SnW2Se8 [P-3m1] was studied in r2SCAN+rVV10, where its DOS near E_F (about ±0.4 eV) equals 0.590 states/eV per atom.

Within vdW-DF3-opt1, Al3B5N5P3 [P3m1] is found to have a DOS near E_F (about ±0.4 eV) of 0.291 states/eV per atom.

Within HSEsol, W7Co6 [R-3m] (-1.2% (10-10) biaxial strain) is found to have a DOS near E_F (about ±0.4 eV) of 0.497 states/eV per atom.

KHf3O2 [Immm] was studied in PBEsol, where its DOS near E_F (about ±0.4 eV) equals 0.539 states/eV per atom.

Within r2SCAN, TaNb3Ni8 [P3m1] (-0.5% biaxial strain in the (10-10) plane) is found to have a DOS near E_F (about ±0.4 eV) of 1.267 states/eV per atom, a strain energy E_s of 0.839 meV/atom and an average in-plane normal stress (+ tensile, − compressive) of -1.959 GPa.

AgAu3O4 [P-1] (P-1 ordered phase, 43% dissimilar pairs) was studied in SOGGA, where its DOS near E_F (about ±0.4 eV) equals 0.374 states/eV per atom.

Y5ScIr3Pd3 [Imm2] was studied in PBEsol, where its DOS near E_F (about ±0.4 eV) equals 0.504 states/eV per atom, its VRH shear modulus G equals 40.74 GPa, its E_Hill equals 110.3 GPa, its ν (Hill average) equals 0.353, its longitudinal sound velocity v_l (polycrystalline) equals 4.269 km s⁻¹ and its polycrystalline shear wave velocity equals 2.033 km s⁻¹.

Within SCAN, In3Se3S [R-3m] is found to have a DOS near E_F (about ±0.4 eV) of 0.321 states/eV per atom.